formula  symmetry  theory  volume [Å³/atom]
ordered Mg₀.₅Cd₀.₅Te  P3m1, no. 156  r2SCAN  34.5